crystal, space group, functional, remark, formation energy [eV/atom]
CoPt₃Ni₄Si₈, "Pm, #6", r2SCAN, doubtful: it includes the strain energy of another functional's geometry, -0.55
Ta2Nb3C5, C2/m, SevenNet-l3i5 (machine-learned potential), -, -0.57
Ta₂MoZn, "Fm3̄m, #225", PET-OMAD-S (machine-learned potential), -, 0.05
GeBi₃SbSe₇, "P3m1, #156", rev-vdW-DF2, -, -0.34